{"formula": "a-SiO2 with a surface OH coverage of 4.1 per nm²", "case": "reaction [C6H4N3]* + Mo(CO)6 → [C6H4N3]Mo(CO)5* + CO at a full inhibitor layer of benzotriazole (bound by benzotriazole + OH* → C6H4N3* + H2O; 2.1 per nm²), less one molecule per cell,, supercell area of 1.45 nm²", "xc": "optB88-vdW//r2SCAN+rVV10", "remark": "not checked against measurements; from a constrained structure, not a true saddle; one patch of a glass that a learned potential made; the reference layer relaxed to a lower form; the slab has a lower form", "apparent activation energy relative to the separated reactants [eV]": 0.68, "surface reaction barrier starting from the adsorbed state [eV]": 1.45}